DFT results

silicon (Si), Si self-interstitial paired with In at a substitutional site, charge 0, spin 1/2, about Cs symmetry, nucleus: Si with 4 Si at 2.35 to 2.37 Å, 2.8 Å from the atom with the most spin; DD-PBE0 on HSE06 geometries (remark: probably depends on the cell's size); net spin on the atom (in its Voronoi cell) 0.010 electrons